Calculated properties

formula	space group	theory	result
CoPd4Pt4	I4/mmm	r2SCAN	imaginary part of the dielectric constant due to interband transitions at 3 eV 12; imaginary part of the dielectric constant due to interband transitions at 5 eV 4.7
NbNiRuIr	Pmmm	r2SCAN	volume-specific absorption cross-section σ_abs/V of a small sphere in H₂O (400–700 nm) 6.7 μm²/μm³; volume-specific absorption cross-section σ_abs/V of a small sphere in H₂O (700–1350 nm) 2.8 μm²/μm³
MgRhSi	P4/nmm	r2SCAN	V_zz(Si) -1.91 ×10²¹ V/m²; Si quadrupolar asymmetry parameter η_Q 0.00
YTaIr	Imma	r2SCAN	stiffness coefficient c11 241 GPa; stiffness coefficient c12 94.2 GPa; stiffness coefficient c13 160 GPa; stiffness coefficient c22 299 GPa; stiffness coefficient c23 102 GPa; stiffness coefficient c33 272 GPa
TaNb3Mo8	Immm	r2SCAN	imaginary part of the dielectric constant due to interband transitions at 0.5 eV 45; imaginary part of the dielectric constant due to interband transitions at 0.75 eV 45; imaginary part of the dielectric constant due to interband transitions at 1 eV 44; imaginary part of the dielectric constant due to interband transitions at 1.25 eV 38; imaginary part of the dielectric constant due to interband transitions at 1.5 eV 32; imaginary part of the dielectric constant due to interband transitions at 2 eV 25
C14H10CdN6Zn	Cccm	r2SCAN+rVV10	electron DOS effective mass 5.8 mₑ; N_C (300 K) 3.5e+20 cm^-3; energy separation to the next conduction band 0.00 eV; hole effective mass m_p* 5.8 mₑ; density of states effective mass of holes 3.7 mₑ; N_v at room temperature 1.8e+20 cm^-3
Sr3CoIrO6	C2/c	r2SCAN+U	opposite-spin valence band edge below the VBM 0.01 eV; opposite-spin CBM relative to the overall CBM 2.57 eV
Mg5Rh2Ag	Pbam	r2SCAN	imaginary part of the dielectric constant due to interband transitions at 0.5 eV 106; imaginary part of the dielectric constant due to interband transitions at 0.75 eV 44; imaginary part of the dielectric constant due to interband transitions at 1 eV 25; imaginary part of the dielectric constant due to interband transitions at 1.25 eV 15; imaginary part of the dielectric constant due to interband transitions at 1.5 eV 11; imaginary part of the dielectric constant due to interband transitions at 2 eV 13
Sr3H5Cl	Cmcm	r2SCAN	energy above the convex hull 32 meV per atom; energy of cohesion 3.06 eV/atom; density ρ 3.29 g/cm^3
Rb3NaU3Te8	R-3m	r2SCAN+rVV10	magnetization M 0.0 Bohr magnetons per atom
Yb4Rh7As6	Im-3m	r2SCAN	volume-specific absorption cross-section σ_abs/V of a small sphere in H₂O (400–700 nm) 17 μm²/μm³; volume-specific absorption cross-section σ_abs/V of a small sphere in H₂O (700–1350 nm) 5.3 μm²/μm³
K2PdBr2Cl2	Cmmm	r2SCAN+rVV10	V_zz(K) 0.51 ×10²¹ V/m²; K quadrupolar asymmetry parameter η_Q 0.55; magnitude of the K quadrupole coupling constant 0.746 MHz; highest ν_NQR(K) 0.392 MHz; V_zz(Br) 37.6 ×10²¹ V/m²; Br quadrupolar asymmetry parameter η_Q 0.07